crystal, space group, system, method, surface formation energy [J/m²]
CuZn23O24, C2/m, (20-1) slab, r2SCAN, 1.0
Ba2ScInSnO3, P4/nmm, (203) slab, r2SCAN, 0.6
TaNb2O3, P4/mmm, (100) slab, PBEsol, 1.8
AgPbRu2O7, Imma, (011) surface, r2SCAN, 1.1